First-principles data

- Fe7Sn8 (10-1) (P2/m), terminated by half a plane of Fe over Sn: r2SCAN surface energy 0.86 J/m2